Computed values

F₄KMnRb in I4mm by r2SCAN+U → minimum Mn–F interatomic distance 2.10 Å, minimum Rb–F interatomic distance 2.68 Å, minimum K–F interatomic distance 2.69 Å
Au2Zn in Cmcm by r2SCAN → minimum Au–Zn interatomic distance 2.68 Å
Bi₃Sr₅ in P6₃/mcm by r2SCAN+rVV10 → minimum Sr–Bi interatomic distance 3.32 Å
C₂H₄N₆O₂ in C2/c by r2SCAN+rVV10 → minimum H–N interatomic distance 1.02 Å, minimum O–N interatomic distance 1.24 Å, shortest N–N distance 1.31 Å, minimum C–N interatomic distance 1.33 Å
TiMo2B2 in P4/mbm by r2SCAN → shortest B–B distance 1.86 Å, minimum Mo–B interatomic distance 2.36 Å, minimum Ti–B interatomic distance 2.42 Å
Br₂Cl₃IRb₆ in C2/m by r2SCAN+rVV10 → minimum Rb–Cl interatomic distance 3.24 Å, minimum Rb–Br interatomic distance 3.42 Å, minimum Rb–I interatomic distance 3.54 Å
In₉Rh₄Sc₁₁ in Cmmm by r2SCAN → minimum Sc–Rh interatomic distance 2.62 Å, minimum Rh–In interatomic distance 2.90 Å, minimum Sc–In interatomic distance 3.01 Å
Cl₆KNpSr in P3̄1c by r2SCAN+U → minimum Np–Cl interatomic distance 2.77 Å, minimum Sr–Cl interatomic distance 2.90 Å, minimum K–Cl interatomic distance 3.17 Å